A neutral zirconium-on-copper antisite in Al3Cu2PdZr3 [P31m] (relative to the pure elements, supercell of 27 atoms) was studied in DFT (r2SCAN), where its formation energy E_f equals 2.74 eV.

Within MACE-MPA-0 (machine-learned potential), Zr6CN4O [C2] is found to have an average volume per atom of 12.4 A^3/atom.

P substituting for Te (6-fold site) in a sheet of VTe5 (1 in 30) was studied in HSEsol, where its total magnetization of the cell equals 6 μ_B and its largest local spin magnetic moment μ_spin equals 1.812 μ_B.

A (001) slab of MoTi2Ge2Si4 (with a thickness of about 13 Å, orientation given in the ordered crystal's own axes) was studied in DFT (r2SCAN), where its calculated band gap E_g equals 0.00 eV.

Within MS1, K2AuBr5 [I4mm] is found to have a calculated band gap E_g of 1.17 eV.

A (11-20) slab of Zn4Rh2GeSi [P-6m2] (slab thickness = 6.1 Å) was studied in r2SCAN+SOC (remark: doubtful: the cells may differ in a second way, such as a distortion that only some of them made, so their differences needn't come from the stated change), where its density of electronic states g(E) within roughly 0.2 eV on either side of the Fermi level equals 0.433 states/eV per atom.

Within DFT (r2SCAN), the neutral cadmium self-interstitial in Zn4Cd2S5Se [Cm] (relative to the pure elements, supercell of 36 atoms) is found to have a formation energy E_f of 3.47 eV.

Within WC, Zn2AgSc4Mg [C2/m] is found to have a density of electronic states g(E) within roughly 0.4 eV on either side of the Fermi level of 0.941 states/eV per atom.

Aluminum at the cobalt position in Co2La2Mg [P4/mbm] (site fraction 1/12) was studied in hybrid DFT (HSE06) (remark: doubtful: the cell isn't fully relaxed), where its density of electronic states g(E) within roughly 0.4 eV on either side of the Fermi level equals 0.684 states/eV per atom, its spin polarisation of the electronic states near the Fermi level equals -13.38 %, its total magnetization of the cell equals 12.4 μ_B and its largest local spin magnetic moment μ_spin equals 2.071 μ_B.

Within hybrid DFT (HSE06), a neutral vacancy on the zinc sublattice (4-fold site) in Zn3AgAu4Sr2 [P-4m2] (periodic cell with 30 atoms) is found to have a density of electronic states g(E) within roughly 0.4 eV on either side of the Fermi level of 0.324 states/eV per atom.

A (11-20) slab of Zr4C3P [R-3m] (slab thickness = 8.4 Å) was studied in TASK, where its density of electronic states g(E) within roughly 0.2 eV on either side of the Fermi level equals 0.240 states/eV per atom.

A neutral vacancy on the barium sublattice (site 1 of 2) in Nb2Ba3LiO9 [P-3m1] (relative to the pure elements, supercell of 45 atoms) was studied in DFT (r2SCAN), where its formation energy E_f equals 10.41 eV.

Within PET-MAD-S 1.6 (machine-learned potential), TaMo10 [C2/m] (remark: without LO-TO splitting) is found to have a highest-frequency Γ mode without LO–TO splitting of 219 1/cm.

A (001) slab of ZrSc2Mg2 [I4/mmm] (slab thickness = 11.0 Å) was studied in DFT (r2SCAN), where its E_vac − E_F equals 3.08 eV.

Within DFT (r2SCAN), gold at the palladium position (next to 4 Ag, 2 Nb and 6 Pd) in Ag2Pd5Nb [I4/mmm] (site fraction 1/20) is found to have a density of electronic states g(E) within roughly 0.4 eV on either side of the Fermi level of 0.454 states/eV per atom.

Within DFT (r2SCAN), thallium at the cadmium position in Hg2CdMgS4 [I-42m] (site fraction 1/8) is found to have a lattice constant a of 5.882 Å, a lattice parameter c of 11.64 Å, an average distance from the impurity site to the 4 nearest atoms of 2.709 Å and a ΔV_atom/V_atom of 0.799 %.